C4S6 [P2_1/c]
functional: HSE06+D3(BJ)
remark: doubtful
effective mass of electrons: 1.48 mₑ

Hg2MgMn2Te5 [Imm2]
functional: GGA-PBEsol
total magnetic moment per atom: 1.00 Bohr magnetons per atom

cesium hexafluoroscandate [Fm-3m], at the lattice parameters of Cs3TbF6
functional: mTASK
theoretical E_gap: 9.28 eV

O9Sr3Ta2Ti [P-3m1]
functional: TM
E_form: -3.11 eV per atom

Ag4Ge2HgTe7 [Cc]
functional: DFT-LDA
theoretical E_gap: 0.00 eV

O1-NiO2 [P-3m1], -0.8% uniaxial strain along [1-100]
functional: rVV10
remark: doubtful: it relaxed to a cell whose proportions differ from the given one's by over 8%
average volume per atom: 10.0 A^3/atom

C2H12Ga2N2 [P2_1/c], strained +1.5% in shear between [001] and [010]
functional: PET-OMat-S+D3(BJ) (machine-learned potential)
energy relative to the unstrained structure: 0.080 meV per atom
shear component of the stress tensor: 0.142 GPa

Mg2ScNi9 [R-3m], +2% biaxial strain in the (0001) plane, other dimensions held
functional: r²SCAN
average nearest-neighbour interatomic distance: 2.493 angstrom
shortest Sc nearest-neighbour distance: 2.788 angstrom
longest center-to-vertex distance in the Sc coordination polyhedron: 3.337 angstrom

ClGa2IS2 [Pmm2]
functional: rev-vdW-DF2
remark: doubtful
hole eff. mass (directional harmonic avg.): 0.476 mₑ

Fe7PdPt4 [P-1]
functional: PET-OMat-S (machine-learned potential)
average volume per atom: 13.7 A^3/atom

Cu6Ni [C2/m], uniaxial [010] strain of +1.5%
functional: vdW-DF3-opt2
DOS near EF (about ±0.2 eV): 0.421 states/eV per atom

CsCuRb4Sb2 [R-3m], strained +0.75% in shear between [0001] and [1-100]
functional: vdW-DF-cx
energy relative to the unstrained structure: 0.009 meV per atom
shear component of the stress tensor: 0.010 GPa

CdLa2NiO6 [R-3]
functional: DFT-LDA
remark: doubtful: it includes the strain energy of another functional's geometry
E_form: -2.39 eV per atom

Ca2CrO4 [I4/mmm], spins alternating (110) planes
functional: GGA-PBEsol
DOS near EF (about ±0.4 eV): 0.501 states/eV per atom
maximum site-projected spin moment: 1.558 Bohr magnetons
total energy with respect to the ferromagnetically initialized calculation: 61.64 meV per Cr atom

B2Fe2Pt [P4/mbm]
functional: DFT-LDA
E_form: -0.23 eV per atom

Cs2F4O2Te [I4/mmm], under 2 GPa
functional: HSE06+BSE
binding energy Eb of the lowest-energy direct exciton: 2.853 eV
lowest bright exciton energy: 3.084 eV